Interstitial Cu paired with an Y-for-Hf substitution in baddeleyite-type HfO$_2$ (defect charge +1, electron spin 1/2, point symmetry ~C1) was studied in PBEsol on HSE06 geometries, where its combined contribution of all copper atoms to the net spin magnetisation equals 0.51 electrons, its combined contribution of all hafnium atoms to the net spin magnetisation equals 0.00 electrons, its combined contribution of all oxygen atoms to the net spin magnetisation equals 0.50 electrons and its combined contribution of all yttrium atoms to the net spin magnetisation equals 0.00 electrons.
Within PBEsol on HSE06 geometries, a Cu-for-Y substitution in bixbyite Y$_2$O$_3$ (spin-1 defect with charge 0, at the yttrium site surrounded by 6 oxygen atoms at an average of 2.28 Å, symmetry close to S$_6$) is found to have a combined contribution of all copper atoms to the net spin magnetisation of 0.85 electrons, a combined contribution of all oxygen atoms to the net spin magnetisation of 1.12 electrons and a combined contribution of all yttrium atoms to the net spin magnetisation of 0.03 electrons.